{"formula": "IrPdRh", "sg": "#164", "xc": "DFT (PBEsol)", "remark": "without LO-TO splitting", "top zone-centre optical mode [cm-1]": 239}
{"formula": "In2MgP2", "sg": "#194", "xc": "DFT (PBEsol)", "remark": "without LO-TO splitting", "top zone-centre optical mode [cm-1]": 285}
{"formula": "CoFeNi3", "sg": "#107", "xc": "PET-OMat-S (machine-learned potential)", "remark": "without LO-TO splitting", "top zone-centre optical mode [cm-1]": 276}
{"formula": "PRbZn", "sg": "#194", "xc": "DFT (PBEsol)", "remark": "without LO-TO splitting", "top zone-centre optical mode [cm-1]": 319}
{"formula": "AcOSbSe2", "sg": "#129", "xc": "SevenNet-l3i5+D3(BJ) (machine-learned potential)", "remark": "without LO-TO splitting", "top zone-centre optical mode [cm-1]": 440}
{"formula": "BaKSb", "sg": "#194", "xc": "PET-OMAD-S (machine-learned potential)", "remark": "without LO-TO splitting", "top zone-centre optical mode [cm-1]": 131}
{"formula": "AsGa3In2P4", "sg": "#8", "xc": "DFT (PBEsol)", "remark": "without LO-TO splitting", "top zone-centre optical mode [cm-1]": 363}
{"formula": "RhSrZn", "sg": "#62", "xc": "DFT (PBEsol)", "remark": "without LO-TO splitting", "top zone-centre optical mode [cm-1]": 180}
{"formula": "BP2Ti6", "sg": "#189", "xc": "PET-OMat-S (machine-learned potential)", "remark": "without LO-TO splitting", "top zone-centre optical mode [cm-1]": 586}
{"formula": "Sc4Pd2AuIn", "sg": "R-3m", "xc": "MACE-MPA-0 (machine-learned potential)", "remark": "without LO-TO splitting", "top zone-centre optical mode [cm-1]": 186}
{"formula": "AlHf2Pt2Sb", "sg": "#122", "xc": "DFT (PBEsol)", "remark": "without LO-TO splitting", "top zone-centre optical mode [cm-1]": 301}
{"formula": "InGaSe2", "sg": "Pmma", "xc": "rVV10", "remark": "without LO-TO splitting", "top zone-centre optical mode [cm-1]": 265}
{"formula": "Al4Co2Cu", "sg": "#139", "xc": "DFT (PBEsol)", "remark": "without LO-TO splitting", "top zone-centre optical mode [cm-1]": 320}
{"formula": "NiPd5", "sg": "#155", "xc": "MACE-MPA-0 (machine-learned potential)", "remark": "without LO-TO splitting", "top zone-centre optical mode [cm-1]": 211}
{"formula": "ScNbSi", "sg": "I4/mmm", "xc": "SevenNet-0 (machine-learned potential)", "remark": "without LO-TO splitting", "top zone-centre optical mode [cm-1]": 300}
{"formula": "As4BGa2In", "sg": "#160", "xc": "SevenNet-l3i5 (machine-learned potential)", "remark": "without LO-TO splitting", "top zone-centre optical mode [cm-1]": 617}
{"formula": "Ge2MgSrZn2", "sg": "#164", "xc": "DFT (PBEsol)", "remark": "without LO-TO splitting", "top zone-centre optical mode [cm-1]": 224}
{"formula": "Pb3S2Se", "sg": "#71", "xc": "PET-OMat-S (machine-learned potential)", "remark": "without LO-TO splitting", "top zone-centre optical mode [cm-1]": 190}
{"formula": "Pd8Te", "sg": "#139", "xc": "DFT (PBEsol)", "remark": "without LO-TO splitting", "top zone-centre optical mode [cm-1]": 193}
{"formula": "CaLa2HfO6", "sg": "P21/c", "xc": "DFT (PBEsol)", "remark": "without LO-TO splitting", "top zone-centre optical mode [cm-1]": 662}
{"formula": "Ta3VW2", "sg": "P4/mmm", "xc": "PET-OMat-S (machine-learned potential)", "remark": "without LO-TO splitting", "top zone-centre optical mode [cm-1]": 223}
{"formula": "Ir8Mo", "sg": "#139", "xc": "DFT (PBEsol)", "remark": "without LO-TO splitting", "top zone-centre optical mode [cm-1]": 226}
{"formula": "HfSeTe3Zr", "sg": "#8", "xc": "rVV10", "remark": "without LO-TO splitting", "top zone-centre optical mode [cm-1]": 206}
{"formula": "Mo3Ta5", "sg": "#123", "xc": "MACE-MPA-0 (machine-learned potential)", "remark": "without LO-TO splitting", "top zone-centre optical mode [cm-1]": 219}